Calculated properties

ordered PtS0.5Se0.5Te [#156] by PET-OMat-S (machine-learned potential) (remark: without LO-TO splitting) -> highest zone-center phonon 260 cm⁻¹
WAlN2 [P3m1] by GGA-PBE (remark: without LO-TO splitting) -> highest zone-center phonon 750 cm⁻¹
ordered W0.75Mo0.25Si2 [#65] by GGA-PBE (remark: without LO-TO splitting) -> highest zone-center phonon 433 cm⁻¹
YNbO4 [#13] by GGA-PBEsol (remark: without LO-TO splitting) -> highest zone-center phonon 795 cm⁻¹; vs measured: YNbO4 (M fergusonite (monoclinic), C2/c): highest zone-centre phonon = 815 cm⁻¹ (powder, Raman-active modes only, Raman spectroscopy)
ordered Ta0.5Nb0.5N [#187] by PET-OMat-S (machine-learned potential) (remark: without LO-TO splitting) -> highest zone-center phonon 635 cm⁻¹
Hf3Zr2TiN6 [#12] by MACE-MPA-0 (machine-learned potential) (remark: without LO-TO splitting) -> highest zone-center phonon 515 cm⁻¹
MnBiSbTe4 [#160] by PET-OMat-S+D3(BJ) (machine-learned potential) (remark: without LO-TO splitting) -> highest zone-center phonon 166 cm⁻¹
ordered In0.5Ga0.5Sb [#156] by GGA-PBEsol (remark: without LO-TO splitting) -> highest zone-center phonon 207 cm⁻¹
NbWN2I2 [#8] by LDA (remark: without LO-TO splitting) -> highest zone-center phonon 521 cm⁻¹
SnSi3CGe3 [Cm] by GGA-PBEsol (remark: without LO-TO splitting) -> highest zone-center phonon 747 cm⁻¹
FeCoNi2 [#25] by MEAM (force field) (remark: without LO-TO splitting) -> highest zone-center phonon 316 cm⁻¹
ordered LiTa0.5Nb0.5O3 [#148] by GGA-PBEsol (remark: without LO-TO splitting) -> highest zone-center phonon 891 cm⁻¹
PtPdSi [#119] by GGA-PBEsol (remark: without LO-TO splitting) -> highest zone-center phonon 335 cm⁻¹
ordered InSe0.5S0.5 [#160] by PBE+D3(BJ) (remark: without LO-TO splitting) -> highest zone-center phonon 266 cm⁻¹
ZnSiN2 [#160] by MACE-MPA-0 (machine-learned potential) (remark: without LO-TO splitting) -> highest zone-center phonon 967 cm⁻¹
ordered Zr0.5Ti0.5Si [#26] by PET-OMat-S (machine-learned potential) (remark: without LO-TO splitting) -> highest zone-center phonon 416 cm⁻¹
In2GaTe2Se [#156] by GGA-PBEsol (remark: without LO-TO splitting) -> highest zone-center phonon 131 cm⁻¹
MnFeB2 [#26] by MACE-MPA-0 (machine-learned potential) (remark: without LO-TO splitting) -> highest zone-center phonon 658 cm⁻¹
Sc2AlN3 [#15] by PET-OMat-S (machine-learned potential) (remark: without LO-TO splitting) -> highest zone-center phonon 676 cm⁻¹
ordered Mg0.5Zn0.5Se [#186] by GGA-PBE (remark: without LO-TO splitting) -> highest zone-center phonon 315 cm⁻¹
ordered Hf0.8Zr0.2C [#12] by PET-OMAD-S (machine-learned potential) (remark: without LO-TO splitting) -> highest zone-center phonon 643 cm⁻¹
CoPtCu [#156] by MACE-MPA-0 (machine-learned potential) (remark: without LO-TO splitting) -> highest zone-center phonon 234 cm⁻¹
ordered InTe0.5Se0.5 [#123] by SevenNet-0 (machine-learned potential) (remark: without LO-TO splitting) -> highest zone-center phonon 103 cm⁻¹
PdNiGeSi [#25] by MACE-MPA-0 (machine-learned potential) (remark: without LO-TO splitting) -> highest zone-center phonon 315 cm⁻¹